Calculated properties

Crystal  Symmetry  Case  Theory  Ionization potential [eV]
Cd2Mg2Se3Te(11-20) slab  R3m  6.5 Å slab  HSE06  6.08